DFT results

amorphous SiO2 after drying, with exposed, strained Si and a free OH coverage of 1.4 per nm², bis(cyclopentadienyl)ruthenium adsorbed, surface cell area 1.45 nm² / transition-state theory on ωB97M-V//r²SCAN+rVV10 (remark: not checked against measurements; one patch of a glass that a learned potential made; the slab has a lower form) / Arrhenius E_des for intact molecular desorption at 250 °C: 0.73 eV / log10 of the rate constant for non-dissociative desorption in s⁻¹ at 150 °C: 7.6 / log10 of the rate constant for non-dissociative desorption in s⁻¹ at 250 °C: 9.3 / log10 of the rate constant for non-dissociative desorption in s⁻¹ at 350 °C: 10.4 / log10 of the rate constant for non-dissociative desorption in s⁻¹ at 450 °C: 11.2
bare cubic TaN(100), distorted, Mo(C6H6)2 adsorbed, 1.54 nm² cell / transition-state theory on rev-vdW-DF2//r²SCAN+rVV10 (remark: not checked against measurements; a lower, reacted state exists; a structure isn't fully relaxed; its electronic state is in doubt; the ideal slab's distortion is peculiar to this cell) / Arrhenius E_des for intact molecular desorption at 250 °C: 0.83 eV / log10 of the rate constant for non-dissociative desorption in s⁻¹ at 150 °C: 6.6 / log10 of the rate constant for non-dissociative desorption in s⁻¹ at 250 °C: 8.6 / log10 of the rate constant for non-dissociative desorption in s⁻¹ at 350 °C: 9.8 / log10 of the rate constant for non-dissociative desorption in s⁻¹ at 450 °C: 10.7
bare W(110), dichlorobis(cyclopentadienyl)hafnium adsorbed on a full inhibitor layer of butanethiol (bound by BuSH → C4H9S* + ½ H2; 6.1 per nm²), less one molecule per cell,, 1.48 nm² cell / transition-state theory on r²SCAN+rVV10 (remark: not checked against measurements; the reference layer relaxed to a lower form; with estimated vibrations) / Arrhenius E_des for intact molecular desorption at 250 °C: 0.52 eV / log10(ν_des / s⁻¹) for desorption of the intact molecule at 250 °C: 17.6 / log10 of the rate constant for non-dissociative desorption in s⁻¹ at 150 °C: 11.5 / log10 of the rate constant for non-dissociative desorption in s⁻¹ at 250 °C: 12.7
pristine TiN(100), H2 adsorbed on a full inhibitor layer of 1-hexyne (bound by BuCCH → C6H9* + ½ H2; 5.6 per nm²), surface cell area 1.78 nm² / transition-state theory on rev-vdW-DF2//r²SCAN+rVV10 (remark: r2SCAN+rVV10 missed its lab check on layers' densities and losses; may be too slow, as its settled product isn't used) / Arrhenius E_des for intact molecular desorption at 250 °C: 0.18 eV / log10 of the rate constant for non-dissociative desorption in s⁻¹ at 150 °C: 12.6 / log10 of the rate constant for non-dissociative desorption in s⁻¹ at 250 °C: 13.0
a-HfO2 (6.7 OH/nm²), bis(tert-butylimido)bis(dimethylamido)molybdenum adsorbed, surface cell area 2.39 nm² / transition-state theory on r²SCAN+rVV10 (remark: not checked against measurements; one patch of a glass that a learned potential made) / Arrhenius E_des for intact molecular desorption at 250 °C: 1.57 eV / log10(ν_des / s⁻¹) for desorption of the intact molecule at 250 °C: 23.5 / log10 of the rate constant for non-dissociative desorption in s⁻¹ at 150 °C: 4.8 / log10 of the rate constant for non-dissociative desorption in s⁻¹ at 250 °C: 8.4 / log10 of the rate constant for non-dissociative desorption in s⁻¹ at 350 °C: 10.8 / log10 of the rate constant for non-dissociative desorption in s⁻¹ at 450 °C: 12.5
pristine Ru(0001), bis(cyclopentadienyl)cobalt adsorbed on a full inhibitor layer of aniline (bound by aniline → C6H6N* + ½ H2; 1.9 per nm²), less one molecule per cell,, surface cell area 1.57 nm² / transition-state theory on rev-vdW-DF2//r²SCAN+rVV10 (remark: not checked against measurements; with estimated vibrations) / Arrhenius E_des for intact molecular desorption at 250 °C: 1.35 eV / log10 of the rate constant for non-dissociative desorption in s⁻¹ at 150 °C: 1.8 / log10 of the rate constant for non-dissociative desorption in s⁻¹ at 250 °C: 4.9 / log10 of the rate constant for non-dissociative desorption in s⁻¹ at 350 °C: 6.9
bare Cu(111), RuO4 adsorbed on a full inhibitor layer of butyl(dimethylamino)dimethylsilane (bound by SiMe2(nBu)(NMe2) → SiC8H20N* + ½ H2; 1.3 per nm²), less one molecule per cell,, 1.48 nm² cell / transition-state theory on rev-vdW-DF2//r²SCAN+rVV10 (remark: not checked against measurements; a better pose may have been missed; with estimated vibrations) / Arrhenius E_des for intact molecular desorption at 250 °C: 2.79 eV / log10 of the rate constant for non-dissociative desorption in s⁻¹ at 150 °C: -16.2 / log10 of the rate constant for non-dissociative desorption in s⁻¹ at 250 °C: -9.8 / log10 of the rate constant for non-dissociative desorption in s⁻¹ at 350 °C: -5.5
amorphous Al2O3 bearing 7.2 fluorine atoms per square nanometer, bis(ethylcyclopentadienyl)ruthenium adsorbed on a full inhibitor layer of (dimethylamino)trimethylsilane (bound by SiMe3(NMe2) → SiMe3(NMe2)*; 0.9 per nm²), surface cell area 1.11 nm² / transition-state theory on HSE06-D3(BJ)//r²SCAN+rVV10 (remark: not checked against measurements; crowded by its periodic images; one patch of a glass that a learned potential made; the slab has a lower form; with estimated vibrations) / Arrhenius E_des for intact molecular desorption at 250 °C: 1.06 eV / log10 of the rate constant for non-dissociative desorption in s⁻¹ at 150 °C: 5.6 / log10 of the rate constant for non-dissociative desorption in s⁻¹ at 250 °C: 8.0 / log10 of the rate constant for non-dissociative desorption in s⁻¹ at 350 °C: 9.6
β-Si3N4(0001) with 6.0 OH and 6.0 NH per nm², carrying the product of O-H* + Ru(acac)2(CO)2 → O-Ru(acac)(CO)2* + Hacac, H2 adsorbed, surface cell area 1.50 nm² / transition-state theory on HSE06-D3(BJ)//r²SCAN+rVV10 (remark: not checked against measurements; the precursor's own reaction is doubtful; the slab has a lower form) / Arrhenius E_des for intact molecular desorption at 250 °C: 0.38 eV / log10 of the rate constant for non-dissociative desorption in s⁻¹ at 150 °C: 10.9 / log10 of the rate constant for non-dissociative desorption in s⁻¹ at 250 °C: 11.8 / log10 of the rate constant for non-dissociative desorption in s⁻¹ at 350 °C: 12.4 / log10 of the rate constant for non-dissociative desorption in s⁻¹ at 450 °C: 12.8
amorphous WO3 with 4.1 OH per nm² (a model of tungsten's native oxide), tricarbonyl(cycloheptatriene)molybdenum adsorbed, 1.46 nm² cell / transition-state theory on optB88-vdW//r²SCAN+rVV10 (remark: not checked against measurements; one patch of a glass that a learned potential made) / Arrhenius E_des for intact molecular desorption at 250 °C: 0.93 eV / log10 of the rate constant for non-dissociative desorption in s⁻¹ at 150 °C: 7.1 / log10 of the rate constant for non-dissociative desorption in s⁻¹ at 250 °C: 9.2 / log10 of the rate constant for non-dissociative desorption in s⁻¹ at 350 °C: 10.6 / log10 of the rate constant for non-dissociative desorption in s⁻¹ at 450 °C: 11.7
Si0.5Ge0.5(100)-2×1 surface with one hydrogen atom bonded to each end of every dimer, bis(cyclopentadienyl)ruthenium adsorbed, surface cell area 1.22 nm² / transition-state theory on ωB97M-V//r²SCAN+rVV10 (remark: not checked against measurements; one random arrangement of the alloy) / Arrhenius E_des for intact molecular desorption at 250 °C: 0.57 eV / log10 of the rate constant for non-dissociative desorption in s⁻¹ at 150 °C: 9.4 / log10 of the rate constant for non-dissociative desorption in s⁻¹ at 250 °C: 10.7 / log10 of the rate constant for non-dissociative desorption in s⁻¹ at 350 °C: 11.6 / log10 of the rate constant for non-dissociative desorption in s⁻¹ at 450 °C: 12.2
amorphous InGaZnO4 with 6.9 OH per nm², (1-ethyl-1,4-cyclohexadiene)(ethylbenzene)ruthenium adsorbed, 1.16 nm² cell / transition-state theory on r²SCAN+rVV10 (remark: not checked against measurements; crowded by its periodic images; one patch of a glass that a learned potential made; the slab has a lower form) / Arrhenius E_des for intact molecular desorption at 250 °C: 1.14 eV / log10(ν_des / s⁻¹) for desorption of the intact molecule at 250 °C: 18.5 / log10 of the rate constant for non-dissociative desorption in s⁻¹ at 150 °C: 4.9 / log10 of the rate constant for non-dissociative desorption in s⁻¹ at 250 °C: 7.5 / log10 of the rate constant for non-dissociative desorption in s⁻¹ at 350 °C: 9.2 / log10 of the rate constant for non-dissociative desorption in s⁻¹ at 450 °C: 10.5
pristine Mo(110), Mo(CO)6 adsorbed on a full inhibitor layer of acetic acid (bound by AcOH → C2H3O* + O* + ½ H2; 3.9 per nm²), less one molecule per cell,, surface cell area 1.54 nm² / transition-state theory on rev-vdW-DF2//r²SCAN+rVV10 (remark: not checked against measurements; with estimated vibrations) / Arrhenius E_des for intact molecular desorption at 250 °C: 0.52 eV / log10 of the rate constant for non-dissociative desorption in s⁻¹ at 150 °C: 10.2 / log10 of the rate constant for non-dissociative desorption in s⁻¹ at 250 °C: 11.4 / log10 of the rate constant for non-dissociative desorption in s⁻¹ at 350 °C: 12.2
bare tetragonal W2N(001), β-Mo2N-type, MoCl5 adsorbed, surface cell area 1.46 nm² / transition-state theory on rev-vdW-DF2//r²SCAN+rVV10 (remark: not checked against measurements; its electronic state is in doubt; the slab has a lower form) / Arrhenius E_des for intact molecular desorption at 250 °C: 7.04 eV / log10 of the rate constant for non-dissociative desorption in s⁻¹ at 150 °C: -64.3 / log10 of the rate constant for non-dissociative desorption in s⁻¹ at 250 °C: -48.2 / log10 of the rate constant for non-dissociative desorption in s⁻¹ at 350 °C: -37.3 / log10 of the rate constant for non-dissociative desorption in s⁻¹ at 450 °C: -29.5
pristine Co(0001), H2O adsorbed on a full inhibitor layer of acetic acid (bound by AcOH → C2H3O2* + ½ H2; 6.8 per nm²), surface cell area 1.47 nm² / transition-state theory on r²SCAN+rVV10 (remark: this method missed its lab check on layers' densities and losses) / Arrhenius E_des for intact molecular desorption at 250 °C: 0.54 eV / log10(ν_des / s⁻¹) for desorption of the intact molecule at 250 °C: 16.5 / log10 of the rate constant for non-dissociative desorption in s⁻¹ at 150 °C: 10.1 / log10 of the rate constant for non-dissociative desorption in s⁻¹ at 250 °C: 11.3 / log10 of the rate constant for non-dissociative desorption in s⁻¹ at 350 °C: 12.1 / log10 of the rate constant for non-dissociative desorption in s⁻¹ at 450 °C: 12.7
Mo native oxide, modeled as a-MoO3 with 4.1 OH/nm², bis(ethylcyclopentadienyl)ruthenium adsorbed on a full inhibitor layer of aniline (bound by aniline + OH* → C6H6N* + H2O; 2.7 per nm²), less one molecule per cell,, surface cell area 1.46 nm² / transition-state theory on r²SCAN+rVV10 (remark: not checked against measurements; one patch of a glass that a learned potential made; with estimated vibrations) / Arrhenius E_des for intact molecular desorption at 250 °C: 0.86 eV / log10(ν_des / s⁻¹) for desorption of the intact molecule at 250 °C: 18.2 / log10 of the rate constant for non-dissociative desorption in s⁻¹ at 150 °C: 8.0 / log10 of the rate constant for non-dissociative desorption in s⁻¹ at 250 °C: 10.0 / log10 of the rate constant for non-dissociative desorption in s⁻¹ at 350 °C: 11.3